{"compound": "tetragonal Ge2 Ho2 In1", "space_group": "No. 127", "method": "PBEsol, quasi-harmonic to first order", "average linear thermal expansion coefficient at room temperature (PBEsol) [10⁻⁶/K]": 15.1, "linear thermal expansivity α averaged from 300 K to 1000 K using the PBEsol functional [10⁻⁶/K]": 15.5, "thermodynamic Gruneisen parameter γth from PBEsol at room temperature": 1.82, "PBEsol thermal pressure coefficient at room temperature [MPa/K]": 3.39}
{"compound": "monoclinic Hf1 K2 Lu2 O6", "space_group": "No. 12", "system": "gap: HSE06, wavelength: 589, thickness: 500", "method": "r2SCAN+rVV10 with independent particles and HSE06's gap", "high-frequency dielectric constant ε∞ in the independent-particle approximation": 3.24}
{"compound": "orthorhombic As2 Na2 Pt1", "space_group": "No. 63", "method": "r2SCAN+rVV10", "heat of formation [eV per atom]": -0.49}
{"compound": "triclinic Al1 F4 Hg1", "space_group": "No. 2", "method": "HSE", "calculated electronic band gap [eV]": 4.36}
{"compound": "orthorhombic lead hydroxide", "space_group": "No. 43", "method": "r2SCAN+rVV10", "theoretical density [g cm⁻³]": 6.39, "cohesive energy Ec [eV per atom]": 3.81, "experiment": "Pb(OH)2 (phase not stated): density 5.69 g/cm³"}
{"compound": "rhombohedral Be1 C1 N2", "space_group": "No. 160", "method": "r²SCAN", "ion-clamped dielectric constant": 4.11, "lowest optical phonon frequency ω_opt(Γ) [cm^-1]": 168, "wavenumber of the highest vibrational mode at the Brillouin zone center with TO–LO splitting [cm^-1]": 1574, "mean polar phonon frequency [cm^-1]": 494}
{"compound": "tetragonal Bi2 Hg1 La1", "space_group": "No. 129", "method": "r2SCAN, intrinsic part, bands filled at 300 K", "spin Hall conductivity σSH from the r2SCAN meta-GGA [ħ/e S/cm]": 347, "SHC for spin along the spin-current direction (r2SCAN) [ħ/e S/cm]": 120}
{"compound": "orthorhombic N2 O3 Ti3", "space_group": "No. 63", "method": "GGA-PBEsol", "volume [Å³ per atom]": 11.3}